Calculated properties

[r2SCAN+rVV10] orthorhombic Sr3As4 in Fdd2 (remark: without LO-TO splitting): highest-frequency Γ mode without LO–TO splitting = 234 cm⁻¹
[r²SCAN] triclinic Sc4Zr3O12 (scandium zirconate) in P-1 (remark: without LO-TO splitting): highest-frequency Γ mode without LO–TO splitting = 750 cm⁻¹
[r2SCAN+rVV10] rhombohedral K3AuSe2 in R-3c (remark: without LO-TO splitting): highest-frequency Γ mode without LO–TO splitting = 239 cm⁻¹
[r2SCAN+U] AlCrSnO6 in P42nm (remark: without LO-TO splitting): highest-frequency Γ mode without LO–TO splitting = 789 cm⁻¹
[r2SCAN+U] cubic Co4B6O13 in I-43m (remark: without LO-TO splitting): highest-frequency Γ mode without LO–TO splitting = 1081 cm⁻¹
[r2SCAN+U] triclinic LaMnGeO5 in P-1 (remark: without LO-TO splitting): highest-frequency Γ mode without LO–TO splitting = 790 cm⁻¹
[r2SCAN+rVV10] hexagonal Na2Se2 (sodium diselenide) in P6_3/mmc (remark: without LO-TO splitting): highest-frequency Γ mode without LO–TO splitting = 252 cm⁻¹
[r²SCAN] monoclinic CaVOSe2 in C2/m (remark: without LO-TO splitting): highest-frequency Γ mode without LO–TO splitting = 676 cm⁻¹